Formula	Symmetry	Case	Theory	Remark	Top optical phonon [cm-1]
TaVPd10	C2/m	-	PET-OMat-S (machine-learned potential)	without LO-TO splitting	226
TaNb2W2Mo	Cmmm	-	HSE06	without LO-TO splitting	233
ordered W0.75Mo0.25S0.75Se1.25	P3m1	at 3 GPa	HSE06+D3(BJ)	without LO-TO splitting	453
RhPdCuAl	F-43m	-	PET-MAD-S 1.6 (machine-learned potential)	without LO-TO splitting	281
Cs2KMoBrF5	I4mm	-3% biaxial strain in the (001) plane	PBEsol	without LO-TO splitting	483
BaLaNO	R3m	-	r2SCAN	without LO-TO splitting	451
PtAs2O2	R-3m	at 3 GPa	rVV10	without LO-TO splitting	545
Ta2AgPdAl2	C2/m	-	SevenNet-l3i5 (machine-learned potential)	without LO-TO splitting	481
In2Al2NAs3	Amm2	-	PET-OMAD-S (machine-learned potential)	without LO-TO splitting	595
MoAlO4	Cmmm	-	PET-OMat-S (machine-learned potential)	doubtful: it relaxed to a cell whose proportions differ from the given one's by over 8%; without LO-TO splitting	794
LuHTeSe	Pm	-	HSE06+D3	without LO-TO splitting	2409
CsZn2	Imma	on the lattice of CsHg2	r2SCAN	without LO-TO splitting	128